First-principles data

C64H36 glass (at.%, 2.627 g/cm3) by r2SCAN+rVV10 (remark: a learned potential made the glass; the glass is under strong stress; this method failed its lab check; its conductivities tend to be low) → Allen-Feldman thermal conductivity (100 K) 0.411 W/(m K), Allen-Feldman thermal conductivity (150 K) 0.757 W/(m K), Allen-Feldman thermal conductivity (200 K) 1.09 W/(m K), Allen-Feldman thermal conductivity (250 K) 1.40 W/(m K), Allen-Feldman thermal conductivity (400 K) 2.07 W/(m K), Allen-Feldman thermal conductivity (500 K) 2.36 W/(m K)
(In2O3)0.95(Al2O3)0.05 glass by r2SCAN+rVV10 (remark: a learned potential made the glass; this method failed its lab check; its conductivities tend to be low) → Allen-Feldman thermal conductivity (100 K) 0.445 W/(m K), Allen-Feldman thermal conductivity (150 K) 0.582 W/(m K), Allen-Feldman thermal conductivity (200 K) 0.676 W/(m K), Allen-Feldman thermal conductivity (250 K) 0.740 W/(m K), Allen-Feldman thermal conductivity (400 K) 0.835 W/(m K), Allen-Feldman thermal conductivity (500 K) 0.863 W/(m K)